Simulation summary

With r2SCAN meta-GGA, we obtain for a thin film exposing the (110) face of Mg2AuAg (approximately 9 Å thick, with Cd on the outermost Ag sites) (remark: doubtful: the k-mesh, or the interpolation on it, may be too coarse) a vacuum work function of 4.16 eV.
Calculations on KGeO6I (11-20) in P312, trigonal (10.1 Å thick) with TM (remark: doubtful: it includes the strain energy of another functional's geometry) yield an E_surf of 1.01 J/m2.